DFT results

Task: estimate the optPBE-vdW result for an Au substitutional on Pd (Au_Pd) (next to 2 Ga, 2 In and 7 Pd) in orthorhombic Pd₈InGa₂ (#71) (substituted fraction x = 1/24).
Answer: density of states within about 0.4 eV of the Fermi level 0.388 states/eV per atom

Task: estimate the DFT-r2SCAN result for the (0 1 0) surface plane of orthorhombic NbRu₃Ni₂Al₄ (#38) (4.2 Å thick film).
Answer: mean distance to the nearest neighbour 2.519 Å, distance between the film's outermost nuclei 2.254 Å and shortest distance between two atoms 2.498 Å

Q: What does r2SCAN+rVV10 give for tetragonal AuCu₂Zn (#119)?
A: The volume is 13.3 Å³/atom.

Q: What does DFT-PBEsol give for tetragonal CaRhSb₂ (#129)?
A: The shear modulus (Hill average) is 33.84 GPa, the Young's modulus (Hill average) is 84.89 GPa, the elastic constant C11 is 109.9 GPa, the elastic constant C12 is 47.88 GPa, the elastic constant C13 is 34.47 GPa and the elastic constant C33 is 77.03 GPa.

Task: estimate the DFT-HSE06 result for the neutral Na vacancy (V_Na) in tetragonal Na₂NiH₄ (#139) (relative to the pure elements, supercell of 35 atoms) (remark: doubtful: it includes the strain energy of another functional's geometry).
Answer: defect formation energy 0.65 eV

Task: estimate the DFT-PBEsol result for the (1 0 1) surface plane of tetragonal CaLaCo₄Ge₄ (#123) (3.7 Å thick film) (remark: doubtful).
Answer: density of states within about 0.2 eV of the Fermi level 0.679 states/eV per atom

Task: estimate the HSE12s result for the (010) surface of MgVO3 (Cmcm) (5.1 Å film).
Answer: net moment 0.20 μB/atom

Task: estimate the DFT-HSE06 result for the (0 0 1) surface plane of monoclinic KTcO₃ (#11) (6.5 Å thick film).
Answer: calculated band gap 2.66 eV

Q: What does DFT-PBEsol give for tetragonal KGaTe₂ (#122)?
A: The energy of formation is -0.62 eV/atom.

Q: What does DFT-r2SCAN give for an atomically thin sheet of MnS₂ (manganese disulphide)?
A: The largest spin moment on one atom is 3.123 μB.

Q: What does PET-MAD-S 1.6 (machine-learned potential) give for trigonal PtSeTe (#156) (remark: doubtful: it relaxed to a cell whose proportions differ from the given one's by over 8%)?
A: The energy of formation is -0.45 eV/atom.

Q: What does PET-MAD-S 1.6 (machine-learned potential) give for monoclinic Ta₂NbW₅ (#10)?
A: The energy of formation is -0.06 eV/atom.

Task: estimate the r2SCAN+SOC result for the (11-20) surface plane of monoclinic HgP₂ (#8) (10.0 Å thick film) (remark: doubtful: it includes the strain energy of another functional's geometry).
Answer: surface energy 0.40 J/m2

Q: What does DFT-PBEsol give for the neutral Sb vacancy (V_Sb) in tetragonal In₃SbSe₂ (#139) (relative to the pure elements, supercell of 30 atoms)?
A: The defect formation energy is 1.04 eV.

Task: estimate the HSE12 result for a Sb substitutional on Ge (Sb_Ge) (site 2 of 8) in monoclinic Co₃Ni₅Ge₈ (#6) (substituted fraction x = 1/16).
Answer: density of states within about 0.4 eV of the Fermi level 0.196 states/eV per atom

Task: estimate the DFT-HSE06 result for the (0 1 0) surface plane of orthorhombic HfSb₂ (hafnium diantimonide) (#58) (18.7 Å thick film).
Answer: density of states within about 0.2 eV of the Fermi level 0.397 states/eV per atom

Task: estimate the mBEEF result for Ge substituting for Al in B2 PdAl (Pm-3m) (1 in 16).
Answer: substitution energy 1.67 eV

Task: estimate the DFT-r2SCAN result for a neutral H interstitial defect (Hᵢ) in monoclinic Ge₂OF₄ (#9) (periodic cell with 28 atoms) (remark: doubtful: the result may have an error that comes from the set-up or the analysis).
Answer: largest spin moment on one atom 0.170 μB

Task: estimate the EAM (force field) result for MgPt4Ni4 (I4/mmm).
Answer: volume 13.6 Å³/atom

Q: What does DFT-PBEsol give for the (11-20) surface plane of rhombohedral CsTlO₂ (#166) (3.5 Å thick film)?
A: The surface energy is 0.21 J/m2.

Q: What does MACE-MPA-0 (machine-learned potential) give for a Pt substitutional on W (Pt_W) in D019 WIr₃ (substituted fraction x = 1/6)?
A: The substitution energy is 1.78 eV.

Q: What does TASK give for an atomically thin sheet of monoclinic ZrSe₂Cl₂ (#12) (1-layer slab)?
A: The calculated smallest direct gap is 2.218 eV.

Q: What does WC give for trigonal La₃P₂S (#164) (remark: doubtful: it includes the strain energy of another functional's geometry)?
A: The energy of formation is -1.87 eV/atom.

Q: What does BEEF-vdW give for monoclinic Zr₂RhNi₆ (#12) (remark: doubtful: it includes the strain energy of another functional's geometry)?
A: The energy of formation is -0.42 eV/atom.

Task: estimate the DFT-r2SCAN result for the (0 1 0) surface plane of monoclinic Ba₃IrO₆ (#12) (6.0 Å thick film) (remark: not the ground state).
Answer: ionization energy 3.49 eV

Task: estimate the MACE-MPA-0 (machine-learned potential) result for a neutral Sb-on-Al antisite (next to 1 As and 3 Sb) in InAl3As2Sb2 (R3m) (32-atom cell, from the pure elements).
Answer: defect formation energy 1.50 eV

Task: estimate the TM result for neutral antisite Ir on the Sc sublattice (Ir_Sc) in orthorhombic Sc₂IrBiO₈ (#65) (periodic cell with 24 atoms) (remark: not the ground state).
Answer: net spin moment of the cell 1.992 μB and largest spin moment on one atom 0.927 μB

Q: What does DFT-r2SCAN give for the (10-10) surface plane of hexagonal LaIrAl (#189) (18.3 Å thick film)?
A: The surface energy is 1.14 J/m2.

Task: estimate the CHGNet 0.3.0 (machine-learned potential) result for tetragonal Cd₄FeOSe₄ (#82).
Answer: lowest optical phonon at the zone centre (negative if imaginary) 38.60 cm⁻¹

Q: What does DFT-PBEsol give for trigonal HgPo (mercury polonide) (#152)?
A: The shear modulus (Hill average) is 12.27 GPa, the Young's modulus (Hill average) is 31.83 GPa, the elastic constant C11 is 39.96 GPa, the elastic constant C12 is 14.10 GPa, the elastic constant C13 is 20.87 GPa and the elastic constant C33 is 45.69 GPa.

Task: estimate the DFT-HSE06 result for the neutral O vacancy (V_O) in orthorhombic ZnO (zinc monoxide) (#61) (32-atom supercell, Zn-rich conditions) (remark: doubtful: it includes the strain energy of another functional's geometry).
Answer: defect formation energy 0.92 eV

Task: estimate the HSE06+D3(BJ) result for tetragonal Si₃GeS₈ (#121).
Answer: mean electron mass 0.52 m_e